Calculated properties

Task: estimate the r2SCAN+rVV10 result for BF₃ on clean β-Si₃N₄(0001) (not dissociated, surface concentration 0.67E14 cm-2) (remark: the surface is metastable, as it has a lower form; at best metastable, as a reacted form is lower in r2SCAN+rVV10).
Answer: min. nonbonded d(B···N), B in adsorbate, N in surface 3.30 Å and largest change in d(B–F) from the free to the adsorbed molecule 0.004 Å